DFT results

Hf2ZrCuN (P4/mmm, no. 123)
functional: DFT (PBEsol)
cell volume per atom: 16 Å³ per atom

Au3Ag (Pmm2, no. 25)
functional: EAM (force field)
cell volume per atom: 17 Å³ per atom

ZrMoWO8 (P3m1, no. 156)
functional: rVV10
remark: doubtful: it relaxed to a cell whose proportions differ from the given one's by over 8%
cell volume per atom: 16 Å³ per atom

CsLi2As (Pmmn)
functional: DFT (PBEsol)
cell volume per atom: 26 Å³ per atom

Mg2SnSe4 (I-42m, no. 121)
functional: HSE06 hybrid DFT
cell volume per atom: 29 Å³ per atom

Mg2Zr3In3 (C222, no. 21)
functional: r2SCAN meta-GGA
cell volume per atom: 22 Å³ per atom

MgHf2Ti (P4/mmm, no. 123)
functional: mBEEF
cell volume per atom: 20 Å³ per atom

TiIr2Al (I4/mmm, no. 139)
functional: DFT (PBEsol)
cell volume per atom: 14 Å³ per atom

Sc4La3BiO12 (P1, no. 1), biaxial ε∥ = -2%, (001) plane
functional: PET-MAD-S 1.6 (machine-learned potential)
cell volume per atom: 13 Å³ per atom

InAl2P2As (Imm2, no. 44)
functional: DFT (PBEsol)
cell volume per atom: 23 Å³ per atom

ZnGaAlS2O2 (C2, no. 5)
functional: DFT-LDA
cell volume per atom: 16 Å³ per atom

HgZn4SSe4 (R3m, no. 160), biaxial ε∥ = -1%, (10-10) plane
functional: CAM-B3LYP
cell volume per atom: 23 Å³ per atom